Hf3AlO [Cmcm] by the RPA on formation and cohesion (on r2SCAN's orbitals) -> E_coh (RPA) 6.18 eV per atom, formation energy in the random phase approximation -1.24 eV per atom
La2AgAuCd [Cmmm], (130) surface by r²SCAN -> specific surface energy 0.9 J/m2
tetragonal InLu [P4/mmm] by r²SCAN -> theoretical density 9.81 g/cm3, ΔE vs. competing phases -23 meV/atom, atomization energy per atom 3.87 eV per atom, electronic density of states at the Fermi level N(EF) 0.44 per eV per atom
FeVSbO6 [P42nm] by r2SCAN+U -> net magnetic moment μ 0.0 μ_B/atom
Ta2VO6 [P42/mnm] by PBEsol+DMFT at 600 K, paramagnetic -> equal-time local moment from DMFT 2.996 μ_B, DMFT persistent local moment 2.90 μ_B, Eg (DMFT, paramagnetic) 2.2 eV
cubic BeCu7 [Fm-3m] by r²SCAN -> net magnetic moment μ 0.0 μ_B/atom
Ba4AlSbO8 [Cmmm] by G0W0 from r2SCAN (with r2SCAN's spin-orbit coupling added) -> calculated min. direct gap (G0W0, incl. SOC) 5.08 eV, calculated minimum direct gap minus fundamental gap from G0W0 with spin-orbit coupling 0.00 eV
V2PtC [P63/mmc], (10-11) surface by r²SCAN -> specific surface energy 2.5 J/m2